{"formula": "ordered Cd0.6Zn0.4S0.6Se0.4", "sg": "R3m", "xc": "revTPSS", "orientationally averaged effective hole mass (harmonic average) [m0]": 0.289}
{"formula": "ordered Cd0.5Zn0.5Sc2O4", "sg": "F-43m", "case": "at 20 GPa", "xc": "mBJ", "orientationally averaged effective hole mass (harmonic average) [m0]": 1.248}
{"formula": "hexagonal WO3", "sg": "P6/mmm", "xc": "PBEsol", "remark": "doubtful", "orientationally averaged effective hole mass (harmonic average) [m0]": 1.875}
{"formula": "KNaHI", "sg": "P4mm", "xc": "revPBE", "remark": "doubtful", "orientationally averaged effective hole mass (harmonic average) [m0]": 5.671}